Computed values

compound & space group & system & theory & remark & result \\
\hline
La2HfRh4Ge3 & P-4m2 & neutral hafnium self-interstitial (Hf(i)), 30-atom supercell & HSE06 hybrid DFT & - & density of states within about 0.4 eV of the Fermi level 0.411 states/eV per atom \\
AlZrTaO6 & P42nm & (100) slab, 7.0 Å thick layer & HSE06 hybrid DFT & - & calculated band gap 4.72 eV \\
TaPtS2Se2 & Cm & 2D sheet, 3-layer & r2SCAN+D3(BJ) & doubtful & work function 4.81 eV \\
GaAlS2Se & Cm & neutral S vacancy (2-fold site), 30-atom cell, from the pure elements & PET-OMat-S (machine-learned potential) & - & formation energy 1.79 eV \\
Pt2NiCu3 & C2/m & (100) slab, 3.9 Å thick layer & SevenNet-l3i5 (machine-learned potential) & - & surface energy 1.98 J/m² \\
In7P2Sb5 & P1 & germanium dopant on an antimony site (Ge(Sb)) (site 5 of 5), 1/10 substitution & r2SCAN+D3(BJ)+SOC & - & calculated gap between filled and empty levels 0.000 eV \\
ordered Ta0.125Nb0.875P & Cmm2 & neutral tantalum on the niobium site (Ta(Nb)) (site 3 of 4), 32-atom supercell & r2SCAN-L & - & density of states within about 0.4 eV of the Fermi level 0.252 states/eV per atom \\
ordered Zr0.5Ti0.5SnSe4 & P3m1 & bismuth dopant on a tin site (Bi(Sn)) (site 2 of 2), 1/6 substitution & r2SCAN+D3(BJ) & - & lattice constant a 3.772 Å; lattice constant c 24.62 Å; mean distance from the doped site to its 6 nearest neighbours 2.827 Å; change in volume per atom 0.862 % \\
TaMo3 & P4/mmm & neutral tantalum on the molybdenum site (Ta(Mo)) (site 2 of 4), supercell of 32 atoms, under molybdenum-rich conditions & r2SCAN+SOC & - & formation energy -0.09 eV \\
CaMgAuIn & C2/m & (110) surface, 8.2 Å film & HSE06 hybrid DFT & - & density of states within about 0.2 eV of the Fermi level 0.545 states/eV per atom \\
YZnRhGe2 & I-4m2 & (100) surface, 8.0 Å film & r2SCAN+rVV10 & - & work function 3.81 eV \\
PdNi2InSb & P3m1 & - & r2SCAN+rVV10 & - & density of states within about 0.2 eV of the Fermi level 0.507 states/eV per atom \\